Computed values

formula	symmetry	case	functional	surface formation energy [J/m²]
W3MoSi8	Cmmm	(010) surface, 3.9 Å film	MACE-MPA-0 (machine-learned potential)	2.2